Simulation summary

[r2SCAN] intermetallic La3IrPd2 in #65: states at the Fermi level = 0.54 per eV per atom